According to r2SCAN, helium in an interstitial position in rock-salt YAs (Fm-3m) (remark: in a cell of 16 atoms) has an E_bind (single He interstitial) of -1.84 eV and a ΔV on adding one He atom of 6.9 Å3.